Simulation summary

| compound | system | theory | remark | quadrupole coupling C_Q of ¹⁷O [MHz] |
|---|---|---|---|---|
| amorphous InGaZnO₄ generated with a cooling rate of 3 K/ps | O atom (bonded to 3 In; 2.83 Å from the defect) at an O vacancy (charge 0; the missing O was bonded to 2 In and 1 Ga; nearest metals Ga at 1.6 Å, In at 1.8 Å, In at 2.4 Å, Ga at 3.3 Å and Zn at 3.4 Å) | LAK on r²SCAN geometries | such values missed their lab check; a learned potential made the glass | 3.62 |